First-principles data

crystal, space group, theory, remark, bulk elastic modulus [GPa]
tetragonal intermetallic HfZr2Zn3, #123, DFT (PBEsol), -, 122
monoclinic intermetallic Mn5Fe2, #15, MEAM (force field), -, 143
monoclinic Sn3Ge2Si7, #8, PET-MAD-S 1.6 (machine-learned potential), -, 69
Ba3SrPd2Ag6Ga8, Fmm2, PET-MAD-S 1.6 (machine-learned potential), -, 58
cubic intermetallic Ba2AuCu, #225, PET-OMAD-S (machine-learned potential), -, 32
tetragonal intermetallic Ca2Ir4ZnGa3, #115, HSE06 hybrid DFT, -, 125
monoclinic YLuS2Te, #5, r2SCAN meta-GGA, -, 52
Cd2Zn3SSe4, C2, PET-OMAD-S (machine-learned potential), -, 60
tetragonal ordered Mg0.5Cd0.5S, #115, DFT (PBEsol), -, 60
tetragonal Ni12AlSi3 (nickel aluminum silicide), #123, DFT (PBEsol), -, 231
monoclinic K2IrBr6 (potassium iridium bromide), #12, SevenNet-0 (machine-learned potential), doubtful: the cell is unstable against strain in DFT, 9
trigonal ordered W0.5Mo0.5S0.75Te1.25, #156, rVV10, -, 45
tetragonal intermetallic HgMoNiIr, #139, PET-OMat-S (machine-learned potential), -, 185
orthorhombic Zr3CAs, #63, DFT (PBEsol), -, 162
tetragonal intermetallic WPt9In2, #123, PET-MAD-S 1.6 (machine-learned potential), -, 186
monoclinic LaY5P6 (lanthanum yttrium phosphide), #12, PET-MAD-S 1.6 (machine-learned potential), -, 79